r2SCAN run on PbSrZr2O6 in P4/mmm (remark: doubtful) finished: harmonic average of the effective mass of holes over crystal directions = 1.511 m_0
PBE+D3(BJ) run on SnSi4C5 in I-4m2 finished: harmonic average of the effective mass of holes over crystal directions = 0.527 m_0
PBE run on Y6ScInN8 in P2/m finished: harmonic average of the effective mass of holes over crystal directions = 0.436 m_0
r2SCAN run on YNbO4 in Cmmm finished: harmonic average of the effective mass of holes over crystal directions = 2.253 m_0
PBE run on KLaTi2O6 in P4/mmm, ε_biax = -0.8% in the (001) plane (remark: doubtful) finished: harmonic average of the effective mass of holes over crystal directions = 1.211 m_0
revTPSS run on Ge3Si11 in R3m, -0.5% strain applied along the [0001] axis (remark: doubtful: the gap is so narrow that the bands may be inverted) finished: harmonic average of the effective mass of holes over crystal directions = 0.203 m_0
r2SCAN run on BaMg3Al2Nb2O12 in I4mm (remark: doubtful) finished: harmonic average of the effective mass of holes over crystal directions = 1.251 m_0
r2SCAN run on SiO2 in P6322, ε_biax = +1.5% in the (11-20) plane (remark: doubtful) finished: harmonic average of the effective mass of holes over crystal directions = 1.730 m_0
PBEsol run on pyrite-type MgTe2 in Pa-3, +1.5% biaxial strain in the (111) plane (remark: doubtful) finished: harmonic average of the effective mass of holes over crystal directions = 0.532 m_0
PBE run on ilmenite-type CdSnO3 (remark: doubtful) finished: harmonic average of the effective mass of holes over crystal directions = 2.661 m_0
PBE run on GeSi5C6 in P3m1 finished: harmonic average of the effective mass of holes over crystal directions = 0.610 m_0
PBE run on MnZrO3 in R3c, (0001) in-plane biaxial strain of -3%, no out-of-plane cell relaxation (remark: doubtful) finished: harmonic average of the effective mass of holes over crystal directions = 6.960 m_0
PBEsol run on B3AsSb2 in I-4m2 finished: harmonic average of the effective mass of holes over crystal directions = 0.213 m_0
mBJ run on HfTiO4 in P-4m2, lattice fixed to that of HfZrO4 finished: harmonic average of the effective mass of holes over crystal directions = 1.681 m_0
r2SCAN run on Sc2In3AlN6 in Pm, -1% strain applied along the [100] axis (remark: doubtful) finished: harmonic average of the effective mass of holes over crystal directions = 0.706 m_0
PBEsol run on HgZn3S4 in P3m1 finished: harmonic average of the effective mass of holes over crystal directions = 0.470 m_0